K2AgBi (Cmcm), temperature: 600, doping: 19 / scattering in proportion to the density of states in PBEsol / thermopower at n = 10¹⁹ cm⁻³ and T = 600 K with a scattering rate proportional to the density of states: -126 uV/K / p-type Seebeck coefficient S (10¹⁹ cm⁻³, 600 K, DOS-proportional scattering): 454 uV/K